DFT results

Compound  Space group  Case  Functional  Remark  Result
1:2 reaction of gaseous Ti(C6H6)2 and SiH3CH3 yielding one formula unit of solid TiSi2 plus C6H6(g), 4 C2H2(g) and 5 H2(g)  -  -  r²SCAN+rVV10//rev-vdW-DF2  this method missed its lab check, putting depositions too far uphill  reaction energy (electronic) 10.04 eV; ΔG_rxn (200 °C, each gas at 1 bar) 4.75 eV; ΔG_rxn (300 °C, each gas at 1 bar) 3.81 eV; ΔG_rxn (400 °C, each gas at 1 bar) 2.86 eV
protolysis reaction RuF5(g) + CH3CH(CH3)OH(g) → Ru(CH3CH(CH3)O)F4(g) + HF(g)  -  -  ωB97X-D3(BJ)  -  bond length r(Ru–F) (reactant 1, reacting bond) 1.83 Å; first-reactant Mayer bond order for the Ru–F bond that undergoes reaction 0.89; q_Hirshfeld(Ru) in the first reactant 1.02 e; length of the hydrogen–oxygen bond that reacts in the second reactant 0.96 Å; MBO of the reacting H–O bond in reactant 2 0.98
breaking of the Si-N bond by NH2O⁻(aq) in SiN_x modeled as the cluster SiF3-N(SiH3)2  -  associative attack at 1 molar etchant, with 3 more water molecules included explicitly  r²SCAN-D4/SMD//B3LYP-D4  this method missed its lab check; ωB97M-V's Si-N barriers are far below those from measured etch rates  effective activation Gibbs energy at 25 °C (maximum rise above the lowest preceding minimum, reactants included) 41.4 kJ mol⁻¹; log10 k (Eyring, per bond, k in s⁻¹, 25 °C, 1 M etchant) 5.5
bare Ni(111)  -  ordered monolayer of the thiol C11H25NS (R-SH → RS* + ½ H2, R = 11-aminoundecyl), 5.5 molecules per nm², 2 per cell  r²SCAN+rVV10 on rev-vdW-DF2 geometries  not checked against measurements; uncertain by about 0.2 μB  m_spin(coated FM slab) − m_spin(uncoated FM slab) -0.3 μB per molecule
InMe3 adsorbed on bare monoclinic WO3(001)  -  coverage 0.92 per nm², intact  r²SCAN+rVV10  partly dissociated, with a bond stretched by over 18%; at best metastable, as a reacted form is lower in r2SCAN+rVV10  sum of the net atomic Bader charges over the adsorbate 0.31 e; adsorption-induced vacuum level shift -1.33 eV
gas-phase dissociative ionization e⁻ + WCl5(NHtBu) → WCl4(NHtBu) + Cl⁺ + 2 e⁻  -  -  PBE0-D3(BJ)//ωB97X-D3(BJ)  not checked against measurements  0 K thermochemical limit for the reaction 14.98 eV
cubic Y2O3  Ia-3  Zr on Y's site next to interstitial O, charge 0, spin 1/2, on the Y site with 6 O at a mean 2.28 Å, about C1 symmetry, nucleus: O with 1 O at 2.17 Å, 1 Zr at 2.20 Å and 3 Y at 2.27 to 2.48 Å, 2.17 Å from the atom with the most spin  HSE06  this charge is never the stable one  ¹⁷O A_iso -70.6 MHz; anisotropic part b of the ¹⁷O hyperfine interaction (A∥ = a_iso + 2b) -55.7 MHz; ¹⁷O quadrupolar coupling constant CQ -5.02 MHz; η 0.46; site spin magnetisation (Voronoi-cell integration) 0.345 electrons; net s-electron spin within the atom's projector augmented-wave sphere 0.011 electrons
the gas-phase ligand exchange Al(CH3CH(CH3)O)(CH3)2 + SiCl(CH3)3 → Al(CH3)2Cl + Si(CH3)3(OCH(CH3)2)  -  -  ωB97X-D3(BJ)  -  Al-Cl distance (new bond, first product) 2.11 Å; Mayer bond index for the Al-Cl bond formed in the first product 1.14; net atomic charge of Al in the first product by Hirshfeld partitioning 0.58 e; r(Si–O) for the bond formed in the second product 1.66 Å; Mayer bond index for the Si-O bond formed in the second product 1.13; Hirshfeld atomic charge of Si in the second reaction product 0.43 e
clean gold (111) surface  -  ordered monolayer of the alkyne C12H5F17 (R-C≡CH → RCC* + ½ H2, R = 1H,1H,2H,2H-perfluorodecyl), areal density 3.43 nm⁻², 1-molecule supercell  rev-vdW-DF2  this kind of calculation missed its lab check; such changes were mostly too negative; without the herringbone reconstruction  work function change upon coating -0.39 eV
atomic H adsorbed on Al/Sc-terminated Al3Sc(111) precovered with 2.5 Me-amd per nm²  -  2.03 nm² cell, Me-amd: N,N'-dimethylacetamidinate  rev-vdW-DF2  this method missed its lab check on clean surfaces; the clean surface's cell may differ in width  adsorption energy relative to that on the clean surface (positive = destabilized) 0.07 eV
4H-SiC  -  Se-on-C substitution (SeC), 4H polytype, charge +1, spin 1/2, on the hexagonal site of C, about Cs symmetry, nucleus: Si with 4 C at 1.87 to 1.90 Å, 3.14 Å from the atom with the most spin, mean of 2 alike  PBEsol on HSE06 geometries  rough, as it's sensitive to the k-mesh; the isotropic part lacks core polarization  Si-29 contact hyperfine constant -22.8 MHz; ²⁹Si dipolar hyperfine coupling T (A∥ = a_iso + 2T) -1.28 MHz
structurally distorted (100)-oriented cubic TaN with a bare surface  -  C atom (bonded to 2 H and 2 C; 2.7 Å above the adsorbate-free surface's top heavy atom) of intact adsorbed BuSH, adsorbed at an areal density of 0.65/nm²  r²SCAN on r²SCAN+rVV10 geometries  the thin slab distorts; the surface is metastable, as it has a lower form; the hole is probably overscreened in this small cell  final-state Bader charge of C, including the core-hole charge -1.05 e; screening electrons gained by the adsorbate with the core hole (Bader count, which overstates charge transfer) 0.53